First-principles data

Compound & Space group & Case & Theory & Result \\
\hline
NiSn3O4 & - & sheet & GGA-PBE & mean NN distance 2.024 angstrom; thickness excluding van der Waals radii 2.467 angstrom; cell length a 5.347 angstrom; mean nearest-neighbour (NN) distance of tin for a coordination number of 4 2.261 angstrom; mean nearest-neighbour (NN) distance of nickel for a coordination number of 4 1.882 angstrom \\
O$_{3}$PbS & P2$_{1}$/m & (010) surface plane, 5.3 Å slab & r²SCAN & mean NN distance 1.695 angstrom; slab thickness between the outermost nuclei 4.754 angstrom; shortest nearest-neighbor distance 1.481 angstrom \\
ZrNiAl & P-62m & (10-10) surface, 17.9 Å film & GGA-PBE & mean NN distance 2.568 angstrom; slab thickness between the outermost nuclei 16.50 angstrom; shortest nearest-neighbor distance 2.449 angstrom \\
GaLi$_{2}$PTe & - & (110)-cut slab, ~10 Å thick, indexed on the ordered crystal's axes, outermost Li replaced by Ag & GGA-PBE & mean NN distance 2.556 angstrom; thickness excluding van der Waals radii 7.868 angstrom; distance from a substituent to the closest unsubstituted atom of the slab 2.468 angstrom \\
Ni2GeSi & - & (100) film, about 9 Å thick, with Ti for the outermost Ge & GGA-PBEsol & mean NN distance 2.335 angstrom; thickness excluding van der Waals radii 7.857 angstrom; distance from a substituent to the closest unsubstituted atom of the slab 2.476 angstrom \\
CsLuS$_{2}$ & P6$_{3}$/mmc & (11$\bar{2}$0) surface plane, 5.9 Å slab & GGA-PBEsol & mean NN distance 2.758 angstrom; slab thickness between the outermost nuclei 5.148 angstrom; shortest nearest-neighbor distance 2.512 angstrom \\
Al$_{3}$Cu$_{4}$ & C2/m & (100) surface plane, 12.7 Å slab & GGA-PBEsol & mean NN distance 2.507 angstrom; slab thickness between the outermost nuclei 11.64 angstrom; shortest nearest-neighbor distance 2.470 angstrom \\
SrLa & P-6m2 & (11-20) surface, 5.8 Å film & GGA-PBEsol & mean NN distance 3.426 angstrom; slab thickness between the outermost nuclei 4.410 angstrom; shortest nearest-neighbor distance 2.812 angstrom \\
chalcopyrite CuGaTe$_{2}$ & - & (110) surface plane, 6.4 Å slab & GGA-PBEsol & mean NN distance 2.533 angstrom; slab thickness between the outermost nuclei 4.818 angstrom; shortest nearest-neighbor distance 2.498 angstrom \\
tetragonal BiLaOS$_{2}$ & - & two-dimensional crystal, 2 ML & PBE+D3(BJ) & mean NN distance 2.515 angstrom; thickness excluding van der Waals radii 24.83 angstrom; mean spacing of neighbouring layers 13.91 angstrom \\
Li2NbBiO6 & R-3 & (11-20) surface, 7.8 Å film & GGA-PBEsol & mean NN distance 1.935 angstrom; slab thickness between the outermost nuclei 7.123 angstrom; shortest nearest-neighbor distance 1.767 angstrom \\
wurtzite GaSb & P63mc & (10-10) surface, 11.4 Å film & GGA-PBE & mean NN distance 2.658 angstrom; slab thickness between the outermost nuclei 9.439 angstrom; shortest nearest-neighbor distance 2.606 angstrom \\